First-principles data

formula  system  functional  remark  distance from the attacked Al to the leaving O [Å]  distance from the attacked Al to the molecule's N [Å]  distance from the molecule's N to the transferred H [Å]  distance from the leaving O to the transferred H [Å]
a-Al2SiO5  reaction Al-O + NH3 → Al-NH2 + H-O of one molecule with one Al-O bond, for one 1.8 Å Al–O linkage taken as typical, its attacked Al starting with 4 bonds to O and its outgoing O with 3 to Al at 123° and 127° to the linkage, once the molecule has reacted  r²SCAN+rVV10  a learned potential made the glass; other bonds change too; the attacked bond doesn't fully break  1.98  1.94  2.62  1.01